Yb3Ge8 (P-1) was studied in r²SCAN, where its real permittivity ε′ at 633 nm equals 10 and its ε″(633 nm) equals 19.

Within r²SCAN, Sr3Ag4In2 (C2/m) is found to have a real permittivity ε′ at 633 nm of -9.4 and an ε″(633 nm) of 15.

ordered CaIn0.75Ga0.25 (P4/mmm) was studied in r²SCAN, where its real permittivity ε′ at 633 nm equals -12 and its ε″(633 nm) equals 11.

Within r²SCAN, ordered Ba0.5Sr0.5Pt2Sn (P-6m2) is found to have a real permittivity ε′ at 633 nm of -5.4 and an ε″(633 nm) of 9.1.

Ta4NiSi (P4/mcc) was studied in r²SCAN, where its real permittivity ε′ at 633 nm equals 5.8 and its ε″(633 nm) equals 26.

MgIn2Ga9 (P4/mmm) was studied in r²SCAN, where its real permittivity ε′ at 633 nm equals -45 and its ε″(633 nm) equals 25.

Within r²SCAN, Ba2PdGe2 (C2/m) is found to have a real permittivity ε′ at 633 nm of 1.9 and an ε″(633 nm) of 11.

Y2TaB6 (P6/mmm) was studied in r²SCAN, where its real permittivity ε′ at 633 nm equals 6.7 and its ε″(633 nm) equals 18.